IrPtRh4Ni2Al8 (Imm2), -4.5% uniaxial strain along [001], other dimensions held by MACE-MPA-0 (machine-learned potential) => energy relative to the unstrained cell 30.60 meV/atom, uniaxial stress, positive in tension -17.29 GPa
MgCd2ZnSe4 (P-42m) by DFT (PBEsol) => elastic constant C13 46.96 GPa, elastic constant C33 65.92 GPa, elastic constant C44 25.42 GPa, Poisson's ratio (Hill average) 0.352, longitudinal speed of sound in a polycrystal 3.933 km/s, transverse speed of sound in a polycrystal 1.877 km/s
CaZn2O3 (Immm), at 15 GPa by B3LYP => calculated smallest direct gap 4.447 eV
V3Fe2Pt (P3m1) by OFR2 (remark: doubtful: it includes the strain energy of another functional's geometry) => energy of formation 0.05 eV/atom
TaMo6 (R-3m) by DFT (PBEsol) => volume 15.6 Å³/atom
Hf2TaWC4 (C2/m) by DFT (r2SCAN) => volume 11.5 Å³/atom
Cu8Ga (I4/mmm), under uniaxial strain of +2% in the [001] direction, other dimensions fixed by GFN1-xTB (tight binding) => energy relative to the unstrained cell 1.343 meV/atom, uniaxial stress, positive in tension 1.556 GPa
CdTiCl6 (R-3) by DFT (r2SCAN) => energy of formation -1.58 eV/atom
Cu2VAlO4 (P-3m1) by DFT (r2SCAN) => net moment 0.25 μB/atom
Ba2PbS3 (P-3m1) by PET-OMAD-S (machine-learned potential) => energy of formation -1.58 eV/atom
HfZrTa2NbC5 (Imm2) by DFT (PBEsol) => volume 11.5 Å³/atom
MnNi5 (Cmmm) by DFT (r2SCAN) => density of states within about 0.2 eV of the Fermi level 0.621 states/eV per atom, spin polarisation near the Fermi level -53.65 %, largest spin moment on one atom 3.425 μB
WZnO2 (R-3m) by RPA@r2SCAN => energy of formation -1.22 eV/atom
Ba3Lu2Se6 (I4/mmm) by DFT (r2SCAN) => calculated band gap 1.55 eV
K3AlF6 (tripotassium hexafluoroaluminate) (I4/m), using the Rb3AlF6 cell parameters by rev-vdW-DF2 => calculated smallest direct gap 5.841 eV
RhPt8 (I4/mmm), +0.75% axial strain in the [001] direction by hybrid DFT (HSE06) => density of states within about 0.2 eV of the Fermi level 1.435 states/eV per atom, energy relative to the unstrained cell 0.214 meV/atom, uniaxial stress, positive in tension 0.661 GPa
SnHg2Zn3Te6 (C2) by DFT (LDA) => density of states within about 0.4 eV of the Fermi level 0.335 states/eV per atom
C7H7NO3Te (P-1) by N12 (remark: doubtful) => mean electron mass 3.47 m_e
KPdAu3C6N6 (P312) by vdW-DF3-opt2 (remark: doubtful: the average over energy may be far from the value at the Fermi level itself, and can even change the other way) => density of states within about 0.4 eV of the Fermi level 0.329 states/eV per atom
BaSr2Cu4 (Immm) by hybrid DFT (HSE06) => calculated band gap 0.00 eV
NbMo3SSe7 (P3m1), +1.6% biaxial strain in (0001), no Poisson relaxation by hybrid DFT (HSE06) => calculated band gap 0.00 eV
CeLuK2F8 (P4/mmm) by DFT (r2SCAN) => net moment 0.08 μB/atom
Ba4SrCdN2Bi2 (Cmmm) by DFT (r2SCAN) => density 6.415 g/cm³, mean distance to the nearest neighbour 2.779 Å, lattice constant a 9.580 Å, lattice constant b 11.47 Å, lattice constant c 5.634 Å, mean distance from the Cd site to its 2 nearest neighbours 2.146 Å
InSc2Ni (P4/mmm) by DFT (PBEsol) => volume 18.5 Å³/atom
Ta3Mo4 (I4/mmm) by DFT (LDA) => density of states within about 0.2 eV of the Fermi level 0.524 states/eV per atom
AgBSe2 (C2/c) by DFT (LDA) (remark: doubtful: it includes the strain energy of another functional's geometry) => energy of formation 0.01 eV/atom
FeCoNi2B4 (Pm), -1.5% uniaxial strain along [100] by DFT (PBEsol) => density of states within about 0.2 eV of the Fermi level 0.412 states/eV per atom, energy relative to the unstrained cell 2.117 meV/atom, uniaxial stress, positive in tension -5.985 GPa
Bi2FeScO6 (P4/mmm) by SCAN => spin polarisation near the Fermi level -82.51 %
Fe5Pt2PdNi2 (P4/mmm), +2.4% biaxial strain in the (100) plane by DFT (PBEsol) => volume 12.8 Å³/atom
TiMoTaSe6 (P3m1) by BEEF-vdW => density of states within about 0.2 eV of the Fermi level 0.516 states/eV per atom
AcOH (R-3m) by DFT (PBEsol) => volume 17.2 Å³/atom
CaCoO2 (P4/mmm), at 4 GPa by DFT (r2SCAN) => volume 11.2 Å³/atom